1. InGaZnO4 (amorphous), O atom (bonded to 2 In, 1 Ga and 1 Zn; 2.63 Å from the defect) at an O vacancy (charge 0; the missing O was bonded to 2 In and 2 Ga; nearest metals In at 1.6 Å, Ga at 2.0 Å, Ga at 2.4 Å, In at 2.6 Å and Zn at 2.9 Å): r²SCAN (remark: such values missed their lab check; a learned potential made the glass; the sign means little, as η is near 1) ¹⁷O quadrupole coupling constant (C_Q) -3.56 MHz, quadrupole asymmetry parameter η 0.95